vdW-DF-cx gives Br4 Cl2 In1 Rb1 Sn1 (space group C2, No. 5) (remark: doubtful: the cell and its end members may not have kept one structure) an E_mix (ref. RbSnInCl₆ and RbSnInBr₆, both P312) of -0.121 meV atom⁻¹.